SrLaMo₂O₈ [I4̄, No. 82] by r2SCAN+U and HSE06 => maximum longitudinal piezoelectric stress coefficient 0.10 C/m2, maximum longitudinal piezoelectric strain coefficient 2.6 pC/N, largest shear piezoelectric strain coefficient 15.1 pC/N, unsigned hydrostatic piezo coefficient dh 0.0 pC/N, maximum longitudinal piezoelectric voltage coefficient 21.4 mV m/N, maximum piezoelectric coupling k² for the thickness mode 0.0 %
Cs2V5O13 [I4mm] by r2SCAN+U and HSE06 => maximum longitudinal piezoelectric stress coefficient 0.17 C/m2, maximum longitudinal piezoelectric strain coefficient 4.0 pC/N, unsigned hydrostatic piezo coefficient dh 7.8 pC/N, maximum longitudinal piezoelectric voltage coefficient 71.0 mV m/N, maximum piezoelectric coupling k² for the thickness mode 1.6 %, maximum effective transverse piezoelectric coefficient e31,f 0.22 C/m2
BaP [P6̄2m, No. 189] by r2SCAN+rVV10 and r2SCAN => maximum longitudinal piezoelectric stress coefficient 0.11 C/m2, maximum longitudinal piezoelectric strain coefficient 3.6 pC/N, largest shear piezoelectric strain coefficient 7.2 pC/N, unsigned hydrostatic piezo coefficient dh 0.0 pC/N, maximum longitudinal piezoelectric voltage coefficient 36.2 mV m/N, maximum piezoelectric coupling k² for the thickness mode 0.2 %
Mg₂Sn₂As₃P [C2, No. 5] by r2SCAN+rVV10 and r2SCAN => maximum longitudinal piezoelectric stress coefficient 0.11 C/m2, maximum longitudinal piezoelectric strain coefficient 1.6 pC/N, largest shear piezoelectric strain coefficient 2.9 pC/N, unsigned hydrostatic piezo coefficient dh 0.3 pC/N, maximum longitudinal piezoelectric voltage coefficient 15.7 mV m/N, maximum piezoelectric coupling k² for the thickness mode 0.1 %
Al₂SbAs [P4̄m2, No. 115] by r2SCAN+rVV10 and r2SCAN => maximum longitudinal piezoelectric stress coefficient 0.10 C/m2, maximum longitudinal piezoelectric strain coefficient 1.0 pC/N, largest shear piezoelectric strain coefficient 1.8 pC/N, unsigned hydrostatic piezo coefficient dh 0.0 pC/N, maximum longitudinal piezoelectric voltage coefficient 10.4 mV m/N, maximum piezoelectric coupling k² for the thickness mode 0.1 %
In₂AlP₃ [I4̄m2, No. 119] by r²SCAN => maximum longitudinal piezoelectric stress coefficient 0.02 C/m2, maximum longitudinal piezoelectric strain coefficient 0.2 pC/N, largest shear piezoelectric strain coefficient 0.6 pC/N, unsigned hydrostatic piezo coefficient dh 0.0 pC/N, maximum longitudinal piezoelectric voltage coefficient 1.9 mV m/N, maximum piezoelectric coupling k² for the thickness mode 0.0 %
AgAl₅Se₈ [P4̄2m, No. 111] by r2SCAN+rVV10 and r2SCAN => maximum longitudinal piezoelectric stress coefficient 0.13 C/m2, maximum longitudinal piezoelectric strain coefficient 2.7 pC/N, largest shear piezoelectric strain coefficient 5.0 pC/N, unsigned hydrostatic piezo coefficient dh 0.0 pC/N, maximum longitudinal piezoelectric voltage coefficient 37.4 mV m/N, maximum piezoelectric coupling k² for the thickness mode 0.4 %
HgP2 [R3m] by r2SCAN+rVV10 and r2SCAN => maximum longitudinal piezoelectric stress coefficient 0.22 C/m2, unsigned hydrostatic piezo coefficient dh 2.2 pC/N, maximum piezoelectric coupling k² for the thickness mode 0.5 %
alpha-cristobalite GeO2 [P41212] by r²SCAN => maximum longitudinal piezoelectric stress coefficient 0.00 C/m2, maximum longitudinal piezoelectric strain coefficient 0.0 pC/N, largest shear piezoelectric strain coefficient 0.4 pC/N, unsigned hydrostatic piezo coefficient dh 0.0 pC/N, maximum longitudinal piezoelectric voltage coefficient 0.0 mV m/N, maximum piezoelectric coupling k² for the thickness mode 0.0 %
Ge(SO₄)₂ [R3, No. 146] by r²SCAN => maximum longitudinal piezoelectric stress coefficient 0.23 C/m2, maximum longitudinal piezoelectric strain coefficient 2.5 pC/N, largest shear piezoelectric strain coefficient 8.2 pC/N, unsigned hydrostatic piezo coefficient dh 1.1 pC/N, maximum longitudinal piezoelectric voltage coefficient 38.8 mV m/N, maximum piezoelectric coupling k² for the thickness mode 0.8 %
K2NiF4-type SrLaCoO₄ [I4mm, No. 107] by r2SCAN+U => maximum longitudinal piezoelectric stress coefficient 1.07 C/m2, maximum longitudinal piezoelectric strain coefficient 5.0 pC/N, largest shear piezoelectric strain coefficient 5.8 pC/N, unsigned hydrostatic piezo coefficient dh 0.9 pC/N, maximum longitudinal piezoelectric voltage coefficient 34.9 mV m/N, maximum piezoelectric coupling k² for the thickness mode 2.8 %
Mg₄ZnSe₅ [R3m, No. 160] by r2SCAN+rVV10 and r2SCAN => maximum longitudinal piezoelectric stress coefficient 0.24 C/m2, maximum longitudinal piezoelectric strain coefficient 4.4 pC/N, largest shear piezoelectric strain coefficient 8.0 pC/N, unsigned hydrostatic piezo coefficient dh 0.1 pC/N, maximum longitudinal piezoelectric voltage coefficient 67.2 mV m/N, maximum piezoelectric coupling k² for the thickness mode 1.0 %